{"formula": "orthorhombic strontium bismuth tantalum oxide", "sg": "Cmc2₁", "case": "C_Ta", "xc": "r²SCAN with HSE06 band edges", "remark": "the host's gap is unsure; the carriers probably lie mostly on the host's atoms; this method missed its lab check", "(3+/1-) thermodynamic transition level above the valence band edge [eV]": 1.14, "(3+/1-) thermodynamic transition level below the conduction band edge [eV]": 2.63}
{"formula": "Pb₂ZrTiO₆ (lead zirconate titanate 50/50)", "sg": "R3m", "case": "Au_Zr", "xc": "DD-RSH-CAM", "remark": "spin-orbit coupling matters here, and is left out; less sure for a partly filled d or f shell", "(1+/1-) thermodynamic transition level above the valence band edge [eV]": 1.17, "(1+/1-) thermodynamic transition level below the conduction band edge [eV]": 3.24}
{"formula": "Zn interstitial in a-La₂Si₂O₇", "case": "cell average, taking the minimum-energy configuration from each cell", "xc": "r²SCAN+rVV10 on r²SCAN geometries", "remark": "not checked against measurements; a learned potential made the glass", "(2+/0) thermodynamic transition level above the valence band edge [eV]": 3.55}
{"formula": "baddeleyite-type hafnium(IV) oxide", "case": "V_O–La_Hf center, charge-state-specific ground-state geometry", "xc": "r2SCAN", "remark": "not checked against measurements", "(0/1-) thermodynamic transition level above the valence band edge [eV]": 3.88, "pressure derivative of the (0/-1) level position above the valence-band maximum [meV/GPa]": 13, "d(EC − ET)/dp, 0/-1 level [meV/GPa]": -8}